HfFePd6 (space group P4/mmm), -2.4% isotropic strain within the (001) plane; r²SCAN+rVV10; density of states within about 0.2 eV of the Fermi energy: 0.362 states/eV per atom; spin polarization near the Fermi level: -11.58 %; highest spin moment of any atom: 3.631 Bohr magnetons; M_orb for the most magnetic atomic species: 0.051 Bohr magnetons; strain energy per atom: 14.31 meV atom⁻¹; avg. in-plane stress (+ = tension): -6.644 GPa
RhAg2Cu2Al5 (space group Cm); r2SCAN meta-GGA; density of states within about 0.2 eV of the Fermi energy: 0.262 states/eV per atom
TiRh3 (space group P63/mmc); r2SCAN meta-GGA; density of states within about 0.2 eV of the Fermi energy: 0.782 states/eV per atom
PtAuPb2 (space group Pmma); SCAN+rVV10; density of states within about 0.2 eV of the Fermi energy: 0.400 states/eV per atom; E − E(P-3m1): 50.64 meV atom⁻¹
Yb2AgAuIn4 (space group Amm2), +3% [010] uniaxial strain, lateral dimensions fixed; DFT-LDA; density of states within about 0.2 eV of the Fermi energy: 0.349 states/eV per atom
NbFe2 (space group Fd-3m), spins ferromagnetic; LAK; density of states within about 0.2 eV of the Fermi energy: 0.838 states/eV per atom; spin polarization near the Fermi level: 46.05 %; highest spin moment of any atom: 2.406 Bohr magnetons
Li2PbPH (space group Cmcm); DFT (PBEsol); density of states within about 0.2 eV of the Fermi energy: 0.176 states/eV per atom
Mn3Co4Al (space group Cmmm), +1.5% isotropic strain within the (001) plane; r2SCAN meta-GGA; density of states within about 0.2 eV of the Fermi energy: 0.599 states/eV per atom; spin polarization near the Fermi level: 69.78 %; highest spin moment of any atom: 2.995 Bohr magnetons
EuMg2Au2 (space group I4/mmm); PBEsol+U+SOC; density of states within about 0.2 eV of the Fermi energy: 0.484 states/eV per atom; highest spin moment of any atom: 6.712 Bohr magnetons; maximum absolute local orbital moment: 0.044 Bohr magnetons
ordered MnSi0.5Ge0.5 (space group P2_1); HISS; density of states within about 0.2 eV of the Fermi energy: 0.255 states/eV per atom; spin polarization near the Fermi level: 9.14 %; highest spin moment of any atom: 4.241 Bohr magnetons
Hf2TaSe6 (space group R-3), -0.8% biaxial strain in the (0001) plane; rev-vdW-DF2; density of states within about 0.2 eV of the Fermi energy: 0.382 states/eV per atom; strain energy per atom: 1.451 meV atom⁻¹; avg. in-plane stress (+ = tension): -1.210 GPa
YNiZn4 (space group F-43m); r²SCAN+rVV10; density of states within about 0.2 eV of the Fermi energy: 0.629 states/eV per atom
NiAu2CuSn4 (space group C2/m); DFT (PBEsol); density of states within about 0.2 eV of the Fermi energy: 0.345 states/eV per atom
YAuAg (space group I4mm); OFR2; density of states within about 0.2 eV of the Fermi energy: 0.367 states/eV per atom; mean Fermi speed: 6.230 10⁵ m/s
Ti5Ir (space group C2/m); DFT-LDA; density of states within about 0.2 eV of the Fermi energy: 1.482 states/eV per atom
YRu2Hg3 (space group P6/mmm); DFT (PBEsol); density of states within about 0.2 eV of the Fermi energy: 0.969 states/eV per atom; spin polarization near the Fermi level: -2.95 %; highest spin moment of any atom: 0.729 Bohr magnetons
Sc5Ag4Tl (space group P4/mmm); r²SCAN+SOC (remark: doubtful: the average over energy may be far from the value at the Fermi level itself, and can even change the other way); density of states within about 0.2 eV of the Fermi energy: 0.754 states/eV per atom
Pt2Ni3Pb4 (space group P3m1); DFT-LDA; density of states within about 0.2 eV of the Fermi energy: 0.546 states/eV per atom
Fe7Pd (space group I4/mmm); DFT (PBEsol); density of states within about 0.2 eV of the Fermi energy: 0.868 states/eV per atom; spin polarization near the Fermi level: -24.82 %; highest spin moment of any atom: 2.623 Bohr magnetons; E_MAE (easy axis > 0): -0.010 meV atom⁻¹; K_MCA (> 0 for an easy axis): -0.131 MJ/m³; M_orb for the most magnetic atomic species: 0.050 Bohr magnetons
VNbCo6 (space group P-6m2), on the lattice of VCrCo6; r2SCAN meta-GGA; density of states within about 0.2 eV of the Fermi energy: 0.700 states/eV per atom
La4Ru4AlGa (space group C2), +2.4% biaxial strain in the (100) plane, other dimensions held; DFT (PBEsol); density of states within about 0.2 eV of the Fermi energy: 0.614 states/eV per atom; strain energy per atom: 14.94 meV atom⁻¹; avg. in-plane stress (+ = tension): 4.444 GPa
UPSe (space group P4/nmm); DFT (PBEsol); density of states within about 0.2 eV of the Fermi energy: 1.950 states/eV per atom; spin polarization near the Fermi level: 80.07 %; arithmetic mean of the Voigt and Reuss shear moduli: 46.78 GPa; polycrystalline Young's modulus (Hill): 121.7 GPa; second-order elastic constant C11: 173.8 GPa; second-order elastic constant C12: 90.96 GPa
Ru3CoAl4 (space group I4/mmm); r2SCAN meta-GGA; density of states within about 0.2 eV of the Fermi energy: 0.604 states/eV per atom
PdAgGa2 (space group P4/mmm); r²SCAN+SOC; density of states within about 0.2 eV of the Fermi energy: 0.272 states/eV per atom
VPt3 (space group Pmmn); r2SCAN meta-GGA; density of states within about 0.2 eV of the Fermi energy: 0.823 states/eV per atom
Zn2Al3 (space group P-3m1); optB86b-vdW; density of states within about 0.2 eV of the Fermi energy: 0.381 states/eV per atom
TiW2Al6 (space group C222); OFR2; density of states within about 0.2 eV of the Fermi energy: 0.764 states/eV per atom
ScRhGaAl4 (space group P4/mmm); DFT-LDA; density of states within about 0.2 eV of the Fermi energy: 0.277 states/eV per atom
NiTa2Ge2 (space group C2/m); DFT (PBEsol); density of states within about 0.2 eV of the Fermi energy: 0.257 states/eV per atom
Hf3CoNi2Si3 (space group P3m1); SG4 (remark: doubtful: the average over energy may be far from the value at the Fermi level itself, and can even change the other way); density of states within about 0.2 eV of the Fermi energy: 0.596 states/eV per atom
La2PdCuO6 (space group R-3), +1% isotropic strain within the (0001) plane; DFT (PBEsol); density of states within about 0.2 eV of the Fermi energy: 0.518 states/eV per atom; strain energy per atom: 1.894 meV atom⁻¹; avg. in-plane stress (+ = tension): 2.641 GPa
La2PdAs2 (space group P6_3/mmc), at a pressure of 0.5 GPa; WC; density of states within about 0.2 eV of the Fermi energy: 0.234 states/eV per atom